Calculated properties

At the GGA-PBEsol level, Co$_3$AlSi$_5$ in P-1 shows a density of states within about 0.4 eV of the Fermi level of 0.479 states/eV per atom.
At the GGA-PBEsol level, Ga substituting for Si in Sc5SiS4 in I4/m (1 in 4) shows a density of states within about 0.4 eV of the Fermi level of 0.396 states/eV per atom.
At the HISS level, neutral Vac$_{\mathrm{Ni}}$ (site 2 of 2) in Pd$_2$Ni$_3$GeSi$_3$ in Amm2 (36-atom cell) shows a density of states within about 0.4 eV of the Fermi level of 0.247 states/eV per atom.
According to r2SCAN-L, TaPt2 in I4/mmm has a density of states within about 0.4 eV of the Fermi level of 0.389 states/eV per atom.
At the r²SCAN level, neutral Vac$_{\mathrm{Y}}$ in YPdAuAg in I-4m2 (32-atom cell) shows a density of states within about 0.4 eV of the Fermi level of 0.411 states/eV per atom.
According to r²SCAN, MgLa$_2$CoC in P4/mmm has a density of states within about 0.4 eV of the Fermi level of 0.641 states/eV per atom.
According to HSE, a neutral Ag vacancy (site 1 of 3) in BaAg12 in C2/m (26-atom cell) has a density of states within about 0.4 eV of the Fermi level of 0.242 states/eV per atom.
According to r²SCAN, PbGe2Se3 in Cmcm has a density of states within about 0.4 eV of the Fermi level of 0.103 states/eV per atom.